{"formula": "CoSi2 (cobalt disilicide)", "sg": "Fm-3m", "case": "random distribution of interstitial hydrogen, N_defects/N_sites = 5.8/100, static ions, directional average", "xc": "LDA + Kubo-Greenwood on PBEsol geometries", "remark": "not checked against measurements; the extrapolation to zero broadening is over 20% unsure", "residual (zero-temperature) resistivity [μΩ cm]": 7.4, "residual resistivity per unit defect concentration [μΩ cm per % of sites]": 1.3}